Calculated properties

pyridine adsorbed on Si(111), with one F on each top Si atom (coverage 0.87 per nm², intact) was studied in r²SCAN+rVV10 (remark: an idealized termination), where its vacuum-level change caused by the adsorbate equals -1.94 eV. A vacancy of Si next to interstitial H in 4H-SiC in P63mc (on the hexagonal site of Si, net spin 2 μB at charge -1 and 1 μB at charge -2, in a metastable form at charge -2) was studied in r²SCAN + one-dimensional multiphonon theory with HSE06 coupling (remark: the spin is unsure; from an extrapolated curve; other routes probably dominate; such values missed their lab check badly, and real capture can be far faster), where its direct multiphonon hole capture cross-section at 300 K, charge state -2 equals 2.8e-23 cm².